First-principles data

We ran LAK on r2SCAN geometries on an In atom (bonded to 6 O at 2.08 to 2.53 Å) in non-crystalline InGaZnO4 formed by cooling at 270 kelvin per picosecond (sample 2, generated by quenching, no defect introduced) (remark: such values missed their lab check, which had only other elements; a learned potential made the glass) and found that its ¹¹⁵In NMR quadrupolar coupling parameter C_Q is -227 MHz.